Within r2SCAN+rVV10, a Cl atom (in Cl2OV; bonded to V; one of 2 alike) of the adsorbed product of the step N-H* + VOCl3 → N-VOCl2* + HCl on β-Si3N4(0001) slab terminated by 6.0 NH2 and 6.0 NH per square nanometer of surface (coverage 0.67 per nm²) (remark: the product may have lower forms) is found to have a bond length Cl-V of 2.18 Å and a height above the adsorbate-free surface's top heavy atom of 2.7 Å.